Q: What does r2SCAN give for CoO6Y3 in Cmc2_1?
A: The shear modulus μ is 60 GPa and the Young's modulus is 158 GPa.

Q: What does r2SCAN give for spinel CoCr2O4 in Fd-3m?
A: The shear modulus μ is 83 GPa and the Young's modulus is 218 GPa.